Computed values

Crystal  Symmetry  Case  Method  Remark  Mean distance from O to 2 Ga neighbours (for the defect's O) [Å]  Net spin moment [μB]
zinc-blende gallium monoarsenide  F-43m, no. 216  As_{Ga}–O_{As} complex, charge state -1, Cs symmetry  r²SCAN  may depend on the cell's size and k-points  1.872  0